Computed values

- orthorhombic In₃Zr₅ (Fmmm): r²SCAN computed band gap 0.0 eV
- tetragonal InAg₈ (100) (I4/mmm), 17.3 Å slab: HSEsol computed band gap 0.0 eV
- rhombohedral Zn₂Co₃Nb₂ (0001) (R3̄m), 12.6 Å slab: BLYP density of states within about 0.2 eV of the Fermi level 0.540 states/eV per atom, spin polarisation near the Fermi level 18.97 %, largest spin moment on one atom 0.701 μB
- rhombohedral Fe₂O₃ (101̄1) (R3̄c), 7.8 Å slab: WC density of states within about 0.2 eV of the Fermi level 0.618 states/eV per atom, spin polarisation near the Fermi level -52.51 %, largest spin moment on one atom 2.423 μB
- ZrSn2S2Se4, As substituting for Se (site 4 of 4) in a sheet, 1 in 12: HSE06 computed widest gap near the Fermi level 0.888 eV, computed gap between filled and empty levels 0.000 eV
- hexagonal VCaGe₃ (101̄0) (P6₃/mmc), 10.6 Å slab: r²SCAN density of states within about 0.2 eV of the Fermi level 0.297 states/eV per atom
- tetragonal AlGa₂Ir₃ (101) (P4/mmm), 8.6 Å slab: r²SCAN mean distance to the nearest neighbour 2.506 Å, distance between the film's outermost nuclei 7.444 Å, shortest distance between two atoms 2.453 Å
- monoclinic W₇TaAs₈ (Cm): SevenNet-l3i5 (machine-learned potential) volume 17 Å³ per atom
- monoclinic WP₄ (C2/c), As_P defect (next to 2 P and 2 W), sublattice concentration 1/24: mBEEF density of states within about 0.4 eV of the Fermi level 0.121 states/eV per atom
- monoclinic InHf₂Te₄ (P2/m), Nb_Hf defect (site 1 of 2), sublattice concentration 1/8: GGA-PBEsol density of states within about 0.4 eV of the Fermi level 0.396 states/eV per atom
- tetragonal HgP₂ (001) (P4₃2₁2), 19.6 Å slab: LDA electron affinity 3.5 eV
- Ni₂PdCoFe₂, (100) thin film, around 11 Å in thickness, indices relative to the ordered structure's axes, outermost Ni exchanged for Au: HSE06 net magnetic moment 1.6 μB per atom
- rhombohedral Ga₃ZnCo₄ (112̄0) (R3̄m), 10.0 Å slab: SG4 (remark: doubtful: it includes the strain energy of another functional's geometry) surface energy 2.1 J/m²
- hexagonal AlV₄C₂P (P6̄m2), B_C defect, sublattice concentration 1/8: r²SCAN lattice constant a 2.986 Å, lattice constant c 11.93 Å, mean distance from the doped site to its 6 nearest neighbours 2.076 Å, change in volume per atom 0.514 %
- PdSe₂, (112̄0) thin film, approximately 8 Å thick, with Mo on the outermost Pd sites: HSE06 computed band gap 0.0 eV
- Ga₄TeSeS₂, atomically thin sheet: HSE06 (remark: doubtful) ionization potential 5.8 eV
- LiAg3Ru2O6 (C2/m), (010) surface, 13.3 Å film: r²SCAN surface energy 1.5 J/m²
- ScInGaN3 (P-3m1), Si substituting for N (next to 3 Ga and 3 In), 1 in 24: MS-PBEl computed gap between filled and empty levels 0.000 eV
- tetragonal Co₉MnV₂ (P4/mmm), Fe_Co defect (site 1 of 4), doped with 11.1% iron: r²SCAN (remark: doubtful) density of states within about 0.4 eV of the Fermi level 0.886 states/eV per atom, spin polarisation near the Fermi level -55.52 %, net spin moment of the cell 13.03 μB, largest spin moment on one atom 3.195 μB
- monoclinic Rb₄CsF₅ (C2/m), neutral V_F defect (next to 1 Cs and 5 Rb), supercell of 30 atoms: GGA-PBEsol net spin moment of the cell 1 μB, largest spin moment on one atom 0.022 μB
- tetragonal NbTi₄Ge₃ (101) (I4/mcm), 4.5 Å slab: r²SCAN mean distance to the nearest neighbour 2.564 Å, distance between the film's outermost nuclei 3.022 Å, shortest distance between two atoms 2.504 Å
- orthorhombic GaKH₂ (001) (Cmcm), 4.5 Å slab: r²SCAN distance between the film's outermost nuclei 2.428 Å, shortest distance between two atoms 1.608 Å
- trigonal In₃Pt₂ (P3̄m1), Ni_In defect (11-fold site), sublattice concentration 1/18: HSE06 density of states within about 0.4 eV of the Fermi level 0.241 states/eV per atom
- tetragonal CsF₂ (I4/mmm), neutral Csᵢ defect, supercell of 30 atoms: r²SCAN net spin moment of the cell 1 μB, largest spin moment on one atom 0.473 μB